fluorosilicate glass (SiOF) with 7 atomic percent fluorine (model composition Si$_{36}$F$_{8}$O$_{68}$), reaction Si-F + H2S → Si-SH + HF of one molecule with one Si-F bond, evaluated at one typical 1.58 Å bond, with the attacked Si centre forming one Si–F bond (1.58 Å) and three Si–O bonds (1.60, 1.60, 1.62 Å), and the displaced F linked to 1 Si by r2SCAN+rVV10 (remark: this method missed its lab check on reaction energies; the glass is a bond-switching model) → Gibbs energy of reaction Δ$_{r}$G (25 °C, by-product as a free gas, all partial pressures 1 bar) 1.11 eV, Gibbs energy of reaction Δ$_{r}$G (400 °C, by-product as a free gas, all partial pressures 1 bar) 1.14 eV, Gibbs energy of reaction Δ$_{r}$G (900 °C, by-product as a free gas, all partial pressures 1 bar) 1.16 eV
a-SiCN:H with 21 at.% H (modeled as Si$_{46}$N$_{32}$C$_{26}$H$_{28}$), reaction Si-N + HCl → Si-Cl + H-N of one molecule with one Si-N bond, at one 1.71 Å bond picked for a low transition state and as typical, with the attacked Si bonded to 1 H and 3 N, and the leaving N to 1 H and 2 Si at angles of 92° and 131° to the bond by r2SCAN+rVV10 (remark: this method missed its lab check on reaction energies; the glass is a bond-switching model; this glass's gap and easiest reactions may be those of defects; the attacked bond doesn't fully break) → reaction Gibbs energy at 25 °C and 1 bar partial pressure of each gas -0.59 eV, reaction Gibbs energy at 400 °C and 1 bar partial pressure of each gas -0.02 eV, reaction Gibbs energy at 900 °C and 1 bar partial pressure of each gas 0.72 eV
SiBCN glass (H atomic fraction 8%, model stoichiometry Si$_{28}$B$_{24}$N$_{54}$C$_{8}$H$_{10}$), reaction B-C + CH3OH → B-OCH3 + H-C of one molecule with one B-C bond, for cleavage of one typical 1.6 Å bond between the attacked B center with 2 N and 1 C ligands and a leaving C shared by 2 B and 2 Si at 92, 118 and 121 degrees to that bond by r2SCAN+rVV10 (remark: this method missed its lab check on reaction energies; the glass is a bond-switching model; this glass's gap and easiest reactions may be those of defects) → reaction Gibbs energy at 25 °C and 1 bar partial pressure of each gas 2.08 eV, reaction Gibbs energy at 400 °C and 1 bar partial pressure of each gas 2.87 eV, reaction Gibbs energy at 900 °C and 1 bar partial pressure of each gas 3.90 eV
borosilicate glass with a 4:15 molar ratio of boron to silicon (model composition Si$_{30}$B$_{8}$O$_{72}$), reaction Si-O + NH3 → Si-NH2 + H-O of one molecule with one Si-O bond, attack on Si bonded to 4 O, cleaving one typical 1.61 Å bond to O that bridges 2 Si at 153° by r2SCAN+rVV10 (remark: this method missed its lab check on reaction energies; the glass is a bond-switching model) → reaction Gibbs energy at 25 °C and 1 bar partial pressure of each gas 1.40 eV, reaction Gibbs energy at 400 °C and 1 bar partial pressure of each gas 2.01 eV, reaction Gibbs energy at 900 °C and 1 bar partial pressure of each gas 2.77 eV
a-Si$_{4}$O$_{5}$N$_{2}$, reaction Si-N + HBr → Si-Br + H-N of one molecule with one Si-N bond, single representative site, d(Si–N) = 1.73 Å, attacked Si coordination: 2 O + 2 N, leaving N coordination: 3 Si, ∠Si–N–Si = 123° and 125° to the breaking bond by r2SCAN+rVV10 (remark: this method missed its lab check on reaction energies; a learned potential made the glass; the attacked bond doesn't fully break) → reaction Gibbs energy at 25 °C and 1 bar partial pressure of each gas 1.18 eV, reaction Gibbs energy at 400 °C and 1 bar partial pressure of each gas 1.80 eV, reaction Gibbs energy at 900 °C and 1 bar partial pressure of each gas 2.59 eV
a-GeSe$_{2}$, reaction Ge-Se + HBr → Ge-Br + H-Se of one molecule with one Ge-Se bond, for one 2.5 Å Ge–Se bond chosen for its low-energy transition state, attacked Ge coordinated by 3 Se, leaving Se by 2 Ge, Ge–Se–Ge angle 93° by r2SCAN+rVV10 (remark: this method missed its lab check on reaction energies; a learned potential made the glass) → reaction Gibbs energy at 25 °C and 1 bar partial pressure of each gas 0.29 eV, reaction Gibbs energy at 400 °C and 1 bar partial pressure of each gas 0.84 eV, reaction Gibbs energy at 900 °C and 1 bar partial pressure of each gas 1.52 eV
a-HfSiO$_{4}$, reaction Hf-O + HBr → Hf-Br + H-O of one molecule with one Hf-O bond, cleavage of one 1.99 Å bond chosen for a low-lying transition state, between an attacked Hf bonded to 5 O and a leaving O bonded to 1 Si and 1 Hf with a bond angle of 109° by r2SCAN+rVV10 (remark: this method missed its lab check on reaction energies; a learned potential made the glass; other bonds change too; the search is unsure in glasses with a metal; the attacked bond doesn't fully break) → reaction Gibbs energy at 25 °C and 1 bar partial pressure of each gas -0.21 eV, reaction Gibbs energy at 400 °C and 1 bar partial pressure of each gas 0.37 eV, reaction Gibbs energy at 900 °C and 1 bar partial pressure of each gas 1.12 eV
a-Zn$_{2}$SiO$_{4}$, reaction Si-O + CH3OH → Si-OCH3 + H-O of one molecule with one Si-O bond, at a representative 1.62 Å Si–O bond, with the attacked Si coordinated by 4 O, and the leaving O by 1 Si and 2 Zn at 120° and 141° to that bond by r2SCAN+rVV10 (remark: this method missed its lab check on reaction energies; a learned potential made the glass; other bonds change too; the search is unsure in glasses with a metal) → reaction Gibbs energy at 25 °C and 1 bar partial pressure of each gas 2.25 eV, reaction Gibbs energy at 400 °C and 1 bar partial pressure of each gas 3.04 eV, reaction Gibbs energy at 900 °C and 1 bar partial pressure of each gas 4.04 eV
a-InGaZnO$_{4}$, reaction Zn-O + H2 → Zn-H + H-O of one molecule with one Zn-O bond, at one typical 2.05 Å bond of the attacked ZnO5 unit, leaving-group O attached to 2 In and 2 Zn, its other bonds at 94°, 101° and 118° to this one by r2SCAN+rVV10 (remark: this method missed its lab check on reaction energies; a learned potential made the glass; other bonds change too; the search is unsure in glasses with a metal; reducing the cations instead may be far more favourable) → reaction Gibbs energy at 25 °C and 1 bar partial pressure of each gas 1.75 eV, reaction Gibbs energy at 400 °C and 1 bar partial pressure of each gas 2.27 eV, reaction Gibbs energy at 900 °C and 1 bar partial pressure of each gas 2.96 eV